{"formula": "MnRuTe4", "sg": "No. 10", "xc": "vdW-DF-cx", "remark": "doubtful: it includes the strain energy of another functional's geometry", "formation energy [eV/atom]": -0.09}
{"formula": "Na2In2TeSe3", "sg": "C2", "xc": "DFT (LDA)", "remark": "doubtful: it includes the strain energy of another functional's geometry", "formation energy [eV/atom]": -0.69}